{"formula": "clean Co(0001) surface versus an a-SiO₂ surface with 4.1 OH groups per nm²", "case": "initial uptake of HfCl4 after the inhibitor bis(dimethylamino)dimethylsilane (100 Pa; a full layer wherever it stays), precursor partial pressure 10 Pa", "xc": "transition-state theory on optB88-vdW//r²SCAN+rVV10 (no better than guessing on published processes)", "remark": "r2SCAN+rVV10 missed its lab check on sticking probabilities; first steps on ideal surfaces, not a film's selectivity; one patch of a glass that a learned potential made; the limits are for a further step that takes 1 s or no time; the slab has a lower form; this approach missed its lab check on selectivity; uptake on Co(0001) may be too high; uptake on SiO2 is rough", "lower limit of log_10[R_uptake(Co(0001))/R_uptake(SiO₂)] at 350 °C": -1.2, "orders of magnitude by which uptake on Co(0001) is faster than on SiO₂ at 350 °C, upper limit": 0.9}